Calculated properties

| Compound | Space group | Case | observed | Functional | Remark | Result |
|---|---|---|---|---|---|---|
| Li5HCl4 | I4/mmm | - | - | PBEsol | - | calculated minimum vertical band gap 4.565 eV |
| monoclinic C2H4As4 | Cc | - | - | TPSSh | - | calculated minimum vertical band gap 2.281 eV |
| orthorhombic Y2O3 | Pbcn | - | Y2O3 (Ia-3): band gap = 5.5 eV | HSE06@PBE | - | calculated minimum vertical band gap 6.171 eV |
| monoclinic Ba2Si3O8 | P2_1 | ε_biax = +1.5% in the (001) plane | - | HSE06 | - | calculated minimum vertical band gap 6.220 eV |
| tetragonal HgI | I4/mmm | under an applied pressure of 1 GPa | - | r²SCAN+D3(BJ) | - | calculated minimum vertical band gap 2.065 eV |
| rhombohedral Li7TaO6 | R3 | under +3% shear between [11-20] and [1-100] | - | DD-r²SCANH | - | calculated minimum vertical band gap 7.799 eV |
| C7H8N4S | P21 | at 1 GPa | - | GW (G0W0@r²SCAN) | - | calculated minimum vertical band gap 4.986 eV |
| Mg3P2 | C2/m | - | Mg3P2 (Ia-3): band gap = 1.6 eV (approximate value) | DD-PBE0 | - | calculated minimum vertical band gap 2.364 eV |
| PbFCl-type BiOBr | - | - | smallest direct gap = 3.0 eV (293 K, optical absorption) | LDA | - | calculated minimum vertical band gap 2.352 eV |
| InGa2TeSe2 | P3m1 | - | - | revPBE0 | - | calculated minimum vertical band gap 1.508 eV |
| tetragonal BaCa2GaO4F | I4/mcm | with the lattice vectors of BaSr2GaO4F | - | DD-PBE0 | - | calculated minimum vertical band gap 6.198 eV |
| monoclinic C4H4N8 | P2_1/c | under an applied pressure of 2 GPa | - | PBEsol+D3(BJ) | - | calculated minimum vertical band gap 2.182 eV |
| LaMoN3 | P21/m | +1% biaxial strain in the (001) plane | - | HSE06 | - | calculated minimum vertical band gap 2.414 eV |
| trigonal Cd2Zn4S5Te | P3 | with the lattice vectors of Mg2Zn4S5Te | - | r2SCAN | - | calculated minimum vertical band gap 2.252 eV |
| ordered AlTe0.5Se0.5 | - | sheet | - | evGW0@r²SCAN | - | calculated minimum vertical band gap 3.874 eV |
| monoclinic C4H7I2NS2 | Cc | - | - | HSE06 | - | calculated minimum vertical band gap 3.252 eV |
| tetragonal AuAlSe2 | I-42d | with the lattice vectors of AgAlSe2 | - | HSEsol | - | calculated minimum vertical band gap 0.958 eV; m_h* (harmonic average over directions) 0.287 mₑ |
| monoclinic In2Ga4PSb5 | Cm | with the lattice vectors of In2Al4PSb5 | - | r2SCAN | doubtful: the gap is so narrow that the bands may be crossed or inverted | calculated minimum vertical band gap 0.087 eV |
| SrBi2TiO6 | R3 | at 3 GPa | - | TPSSh | - | calculated minimum vertical band gap 3.817 eV |
| 2H-YCuO2 | P63/mmc | +1.2% biaxial strain in the (10-10) plane | - | HSE06 | - | calculated minimum vertical band gap 4.123 eV |
| tetragonal Pb4SnSe3Te2 | I4mm | ε_biax = -2% in the (001) plane | - | TASK | - | calculated minimum vertical band gap 1.014 eV |
| Pb7STe6 | R-3m | at 8 GPa | - | HSE06 | - | calculated minimum vertical band gap 0.686 eV |
| 1T-PtS2 | - | under +6.75% shear between [11-20] and [0001] | - | DD-r²SCANH | - | calculated minimum vertical band gap 1.257 eV |
| rhombohedral C4Cl3CoO4Ge | R3 | - | - | rVV10 | - | calculated minimum vertical band gap 2.546 eV |